Simulation summary

Task: estimate the r²SCAN, harmonic result for hexagonal Cu2Ni3La (space group P6/mmm, #191).
Answer: r2SCAN frequency of the lowest optical mode at Γ (negative values denote imaginary frequencies) 51 1/cm, r2SCAN maximum zone-center phonon frequency without the nonanalytic correction 291 1/cm, lowest wavenumber of the cell-doubling phonons calculated with r2SCAN (negative if imaginary) 37 1/cm, softest unstable phonon frequency calculated with the r2SCAN functional (negative, or 0 if there is none) 0 1/cm, maximum phonon wavenumber at the r2SCAN level 292 1/cm and first moment of the normalized r2SCAN phonon density of states 162 1/cm

Q: What does r²SCAN give for tetragonal MgBaPF (space group P4/nmm, #129) (gap: HSE06, wavelength: 415, thickness: 500)?
A: The computed Kane energy parameter of the lowest vertical band-to-band transition is 0.00 eV.

Task: estimate the r²SCAN result for orthorhombic AlGaZnO4(001) (space group Imma, #74).
Answer: γ_surf 1.5 J m⁻²

Task: estimate the r²SCAN+rVV10 result for Ag12Zn11In12WSe36 (space group Cm).
Answer: elastic shear modulus 16 GPa and Young modulus 44 GPa

Task: estimate the r²SCAN result for monoclinic GaZnMg(31-2) (space group C2/m, #12).
Answer: workfunction 4.0 eV

Task: estimate the r²SCAN result for monoclinic MoW2Nb8 (space group C2/m, #12).
Answer: ΔEf 0.0 eV per atom

Q: What does r²SCAN give for rhombohedral Ti32C16ON16 (space group R3m, #160) (without spin polarization)?
A: The ΔEf is -1.5 eV per atom.

Q: What does r²SCAN give for orthorhombic CuYBaS3 (space group Cmcm, #63) (remark: no self-trapped carrier was found)?
A: The self-trapping energy of the hole polaron is 0.00 eV.

Task: estimate the DD-RSH-CAM with spin-orbit coupling result for orthorhombic cadmium germanium nitride (space group Pmc2_1, #26).
Answer: offset of the lowest direct gap above the band gap calculated with DD-RSH-CAM 0.00 eV

Q: What does HSE06 give for Ba4Ta2O9 (space group P321)?
A: The net spin moment is 0.0 μB per atom.

Q: What does r²SCAN give for Tb2SeS (space group R-3m)?
A: The bulk modulus B0 is 92 GPa.

Task: estimate the r²SCAN result for interstitial B in Ti5O2 (space group C2/c).
Answer: binding energy of an extra boron atom to the host lattice 0.34 eV, lattice volume expansion due to a single boron interstitial 6.6 Å^3 and B-induced change in net cell magnetic moment (one atom added) 0.00 μB

Q: What does r²SCAN+U give for Ba3HoCr4(PO4)8 (space group C2)?
A: The density is 4.12 g cm⁻³ and the formation energy ΔEcp relative to the most competing phases is 42 meV per atom.

Q: What does r²SCAN+rVV10 give for orthorhombic Tl2Ba5I2(100) (space group Cmce, #64)?
A: The workfunction is 1.9 eV.

Task: estimate the r²SCAN result for rhombohedral Zn7Ta6(02-21) (space group R-3m, #166).
Answer: γ_surf 2.4 J m⁻²

Task: estimate the a fit to the RPA's screening (on r²SCAN's bands) result for chalcopyrite silver aluminium sulfide (space group I-42d, #122).
Answer: inverse screening length 1.27 Å⁻¹

Q: What does r²SCAN+rVV10 give for chalcopyrite InAuSe2?
A: The ΔEf is -0.3 eV per atom.

Task: estimate the r²SCAN result for monoclinic Mo2W5Ta5 (space group C2/m, #12).
Answer: average volume per atom 17 Å³ per atom

Task: estimate the rev-vdW-DF2 result for monoclinic GeSiSe3 (space group P2_1/c, #14).
Answer: net spin moment 0.0 μB per atom

Q: What does HSE06 give for Te4O9 (space group R-3)?
A: The computed minimum vertical gap between the valence and conduction bands is 3.76 eV.

Q: What does r²SCAN give for tetragonal Er5GeS4 (space group I4/m, #87)?
A: The bulk modulus B0 is 97 GPa.

Task: estimate the r²SCAN result for orthorhombic AlGaCo (space group Pnma, #62).
Answer: mean formation energy of a set of vacancies 1.75 eV

Task: estimate the r²SCAN result for the (10-10) surface of Sc4AsTe3 (space group P63/mmc) (remark: on (10−10), with the saddle 0.05 eV below the gas).
Answer: kinetic barrier to dissociative adsorption of NH3 gas with the r2SCAN meta-GGA 0.00 eV

Task: estimate the r²SCAN, with faces that a learned potential relaxed and DFT didn't result for Sr2ZnO3 (space group C2/c).
Answer: energy of formation of a 5 nm nanocrystal based on surface slabs optimised with an ML potential instead of DFT -2.413 eV per atom